DFT results

## Ti2Pb (P63/mmc)
PBEsol results
average volume per atom: 18.5 A^3/atom